Simulation summary

| crystal | space group | case | theory | remark | result |
|---|---|---|---|---|---|
| amorphous InGaZnO4 | - | O atom (bonded to 2 In and 1 Ga; 3.74 Å from the defect) at an O vacancy (charge 0; the missing O was bonded to 1 Ga and 3 Zn; nearest metals Ga at 1.5 Å, Zn at 1.5 Å, Zn at 2.6 Å, Zn at 2.7 Å and Ga at 3.6 Å) | r²SCAN | not checked against measurements; a learned potential made the glass; with the core hole its sign may differ | initial-state chemical shift of the O 1s binding energy from its mean in the defect-free film -0.24 eV; change in the atom's initial-state O 1s binding energy on introducing the defect -0.09 eV |
| amorphous In-Ga-Zn oxide (In:Ga:Zn = 1:3:6) | - | O atom (bonded to 1 In, 1 Ga and 1 Zn; 3.46 Å from the defect) at an O vacancy holding two H (charge 0; as two H on metals; the missing O was bonded to 1 In, 1 Ga and 1 Zn; nearest metals Ga at 2.2 Å, Zn at 2.2 Å, In at 2.3 Å, Zn at 3.3 Å and Zn at 3.5 Å) | HSE06 on r²SCAN geometries | such values missed their lab check; a learned potential made the glass | ¹⁷O quadrupolar coupling constant C_Q 5.56 MHz |
| Pd₂Si (palladium silicide) | P6̄2m | free-standing (101̄0) slab, 1.12 nm thick,, slab of 14 atomic planes cleaved to leave Pd 0.34 Å above the underlying Si plane on each face, conduction along [0001] at 300 K | RPBE on rescaled r²SCAN geometries | not checked against measurements | ballistic electrical conductance per unit transverse length 5.30 G₀/nm; G_ballistic/A 0.361 ×10¹⁵ S/m²; ratio of ballistic conductance per cross-sectional area to that of the bulk 0.760; electrical conductivity normalized to the bulk value for the same constant relaxation time 0.527 |
| Si-alloyed polar Pca2₁ ZrO₂ with Si on 6.25% of cation sites | - | film orientation (111), biaxial strain -2%, one Zr₃₀Si₂O₆₄ SQS, switching path: uniform, via Pbcm, oxygen through the cation planes | r²SCAN+rVV10 | the polar phase is strongly distorted | V/N_cation at the transition state 32.69 Å³; computed Eg (at the transition state) 4.3 eV |
| a free-standing (010) film of 6 cation layers cut from monoclinic (P21/c) HfO2 | - | at -1.5% biaxial strain, bare | r²SCAN on r²SCAN+rVV10 geometries | not checked against measurements | surface energy (mean of both faces, relative to the equally strained crystal) 1.5 J/m2; excess energy over the strain-free bulk monoclinic polymorph (P21/c) 431.0 meV per cation; total energy of the uncleaved crystal at matching strain relative to that of undeformed monoclinic bulk (space group P21/c) 20.9 meV per cation; vacuum-level difference ΔE_vac between the two sides (absolute value) 0.00 eV |
| *CH₂CO → *CH₂C + *O over Ir(111) | - | - | RPBE//rev-vdW-DF2 | - | forward activation barrier from the adsorbed reactant 1.40 eV; transition-state energy relative to the gas-phase reactant 0.53 eV |
| amorphous In-Ga-Zn oxide (In:Ga:Zn = 3:1:2) | - | O atom (bonded to 2 In and 2 Zn; 3.60 Å from the defect) at an O vacancy (charge +2; the missing O was bonded to 4 In; nearest metals In at 2.0 Å, In at 2.3 Å, In at 2.4 Å, In at 2.4 Å and Ga at 3.3 Å) | r²SCAN | not checked against measurements; a learned potential made the glass; includes a lasting rearrangement of the glass; without the cell's charged background, about 0.2 eV higher per unit of positive charge; with the core hole its sign may differ | initial-state chemical shift of the O 1s binding energy from its mean in the defect-free film 0.12 eV; change in the atom's initial-state O 1s binding energy on introducing the defect -0.09 eV |
| AbA-CbC-stacked bilayer of Janus WSSe (S-W-Se, bottom to top) on MoSe₂ | - | stacking order: bottom → top, anions: uppercase, in-plane lattices: strained to match | rev-vdW-DF2 | not checked against measurements; sensitive to the choice of valence shells | energy measured from that of the AbA BaB registry 17.74 meV per unit cell; van der Waals gap (distance between facing atomic planes) 3.156 Å |